Simulation summary

crystal  system  functional  remark  intensity-weighted band centre (harmonic) [cm-1]  harmonic wavenumber after deuteration (H → D) [cm-1]
α-cristobalite SiO2(101) with 4.9 single silanols per nm²  band of the skeletal bend at C bonded to O and Ru (mixed with the skeletal bend at Ru bonded to two C and three O; the higher in wavenumber of 2 such; 2 modes per cell) at the reacting site after the step O-Ru(C5H5)(CO)2* + H2O → O-Ru(OH)(CO)2* + CpH (earlier: RuCpEt(CO)2 binds at O-H and loses Et as C2H6), 1.6 nm² cell  r²SCAN+rVV10  such values missed their lab check in r2SCAN+rVV10; the product may have lower forms  554  553